Simulation summary

TiSTe, sheet, +2% biaxial strain in its plane | RPBE | strain energy 4.083 meV atom⁻¹ | mean in-plane 2D stress (positive = tensile) 1.276 N/m
BiSbSe2Te, ultrathin sheet, -1% biaxial strain in its plane | DFT (r2SCAN) | strain energy 1.678 meV atom⁻¹ | mean in-plane 2D stress (positive = tensile) -0.902 N/m
MgZn2O3 (magnesium zinc oxide) (Cmc2_1), -3% biaxial strain in the (001) plane | rigid-ion Morse (force field) | strain energy 12.55 meV atom⁻¹ | average of the two in-plane principal stresses (tension taken as positive) -5.950 GPa
Ba3ZrRu2O9 (barium zirconium ruthenium oxide) (P6_3/mmc), -3.6% biaxial strain in the (0001) plane | DFT (PBEsol) (remark: doubtful) | strain energy 31.79 meV atom⁻¹
Fe-Co-Ni compound Fe8Co5Ni3 (P2/m), +1.6% biaxial strain in the (001) plane | MACE-MPA-0 (machine-learned potential) (remark: doubtful: it relaxed to a cell whose proportions differ from the given one's by over 8%) | strain energy 4.552 meV atom⁻¹ | average of the two in-plane principal stresses (tension taken as positive) 3.954 GPa
AuSi2N3 (Cmc2_1), +1.2% biaxial strain in the (100) plane | DFT (r2SCAN) | strain energy 3.313 meV atom⁻¹ | average of the two in-plane principal stresses (tension taken as positive) 4.221 GPa
Ta-W-Co compound TaWCo6 (P-6m2), +2.4% uniaxial strain along [11-20], other dimensions held | EAM (force field) | strain energy 1.089 meV atom⁻¹ | uniaxial normal stress (compression negative) 1.847 GPa
β-MnO2 (P4_2/mnm), -1.5% biaxial strain in the (001) plane, other dimensions held | PET-OMat-S (machine-learned potential) | strain energy 5.905 meV atom⁻¹ | average of the two in-plane principal stresses (tension taken as positive) -6.760 GPa
Mg2Zn2Si4P3N5 (P1), +2% uniaxial strain along [100], other dimensions held | DFT (PBE) | strain energy 4.772 meV atom⁻¹ | uniaxial normal stress (compression negative) 5.458 GPa
Cd2SeTe (P-4m2), +1% biaxial strain in the (001) plane | DFT (PBEsol) | strain energy 0.684 meV atom⁻¹ | average of the two in-plane principal stresses (tension taken as positive) 0.406 GPa
InAl3N4 (P3m1), +2% biaxial strain in the (0001) plane | PET-MAD-S 1.6 (machine-learned potential) | strain energy 10.73 meV atom⁻¹ | average of the two in-plane principal stresses (tension taken as positive) 7.148 GPa
Na6SbBi (P-6m2), +1% uniaxial strain along [0001] | DFT (LDA) | strain energy 0.450 meV atom⁻¹ | uniaxial normal stress (compression negative) 0.499 GPa
ordered Sc0.5Ga0.5BN2 (Amm2), +1% uniaxial strain along [010] | AM05 | strain energy 0.894 meV atom⁻¹ | uniaxial normal stress (compression negative) 3.380 GPa
Sn2C3Si3 (Cm), +2.25% uniaxial strain along [001], other dimensions held | PET-OMat-S (machine-learned potential) | strain energy 5.853 meV atom⁻¹ | uniaxial normal stress (compression negative) 5.260 GPa
Sb2STe2 (R3m), +2.25% biaxial strain in the (0001) plane, other dimensions held | PBE+D3(BJ) | strain energy 9.476 meV atom⁻¹ | average of the two in-plane principal stresses (tension taken as positive) 2.280 GPa
TiGeSi (F222), -1% biaxial strain in the (001) plane | MACE-MPA-0 (machine-learned potential) | strain energy 2.728 meV atom⁻¹ | average of the two in-plane principal stresses (tension taken as positive) -2.934 GPa
elpasolite Cs2NaInCl6, +1.6% biaxial strain in the (001) plane | PET-OMAD-S+D3(BJ) (machine-learned potential) | strain energy 2.405 meV atom⁻¹ | average of the two in-plane principal stresses (tension taken as positive) 0.840 GPa
HfSnGe2O8 (Cmm2), +2.25% biaxial strain in the (001) plane | DFT (PBEsol) | strain energy 10.55 meV atom⁻¹ | average of the two in-plane principal stresses (tension taken as positive) 6.987 GPa
K2NiF4-type Sr2ZrO4, -1.6% uniaxial strain along [001] | rigid-ion Morse (force field) | strain energy 2.558 meV atom⁻¹ | uniaxial normal stress (compression negative) -3.288 GPa
Li2Si2O5 (Ccc2), +2% biaxial strain in the (001) plane | PET-MAD-S 1.6 (machine-learned potential) | strain energy 4.993 meV atom⁻¹ | average of the two in-plane principal stresses (tension taken as positive) 3.482 GPa
ordered ZnSe0.5Te0.5 (P3m1), +2% biaxial strain in the (0001) plane | Stillinger-Weber (force field) | strain energy 8.786 meV atom⁻¹ | average of the two in-plane principal stresses (tension taken as positive) 2.581 GPa
ordered InP0.5Sb0.5 (P-4m2), +1.2% shear strain between [100] and [001] | DFT (LDA) | strain energy 0.432 meV atom⁻¹ | shear stress 0.397 GPa
Mn-Cu compound MnCu5 (P2/m), +2.25% uniaxial strain along [001], other dimensions held | MACE-MPA-0 (machine-learned potential) | strain energy 4.414 meV atom⁻¹ | uniaxial normal stress (compression negative) 4.924 GPa
Ga3NPAs (P3m1), +3.6% biaxial strain in the (11-20) plane, other dimensions held | PET-OMAD-S (machine-learned potential) | strain energy 27.14 meV atom⁻¹ | average of the two in-plane principal stresses (tension taken as positive) 6.081 GPa
CuGaSiO4 (Cc), +0.5% biaxial strain in the (001) plane | SevenNet-l3i5 (machine-learned potential) (remark: doubtful: it relaxed to a cell whose proportions differ from the given one's by over 8%) | strain energy 0.233 meV atom⁻¹ | average of the two in-plane principal stresses (tension taken as positive) 0.651 GPa
ordered GeS0.125Se0.875 (Cm), -2.25% uniaxial strain along [010] | rev-vdW-DF2 | strain energy 1.939 meV atom⁻¹ | uniaxial normal stress (compression negative) -1.181 GPa
ordered Ga0.5Al0.5P (R3m), +1.2% biaxial strain in the (0001) plane | r2SCAN+D4 | strain energy 3.702 meV atom⁻¹ | average of the two in-plane principal stresses (tension taken as positive) 2.402 GPa
ordered Mg0.5Zn0.5O (Cm), -2% biaxial strain in the (001) plane | rigid-ion Morse (force field) | strain energy 5.123 meV atom⁻¹ | average of the two in-plane principal stresses (tension taken as positive) -3.571 GPa
GaAl2As3 (gallium aluminum arsenide) (Imm2), +3% biaxial strain in the (001) plane | PET-MAD-S 1.6 (machine-learned potential) | strain energy 12.87 meV atom⁻¹ | average of the two in-plane principal stresses (tension taken as positive) 2.955 GPa
h-BN (P63/mmc), -1.6% uniaxial strain along [11-20] | rev-vdW-DF2 | strain energy 6.265 meV atom⁻¹ | uniaxial normal stress (compression negative) -13.92 GPa
Sc4InGaN6 (scandium indium gallium nitride) (C2/m), -3% biaxial strain in the (001) plane | PET-OMat-S+D3(BJ) (machine-learned potential) | strain energy 25.68 meV atom⁻¹ | average of the two in-plane principal stresses (tension taken as positive) -13.28 GPa
HfZr3C3N (R3m), +1.6% biaxial strain in the (11-20) plane | PET-OMat-S (machine-learned potential) | strain energy 9.518 meV atom⁻¹ | average of the two in-plane principal stresses (tension taken as positive) 7.365 GPa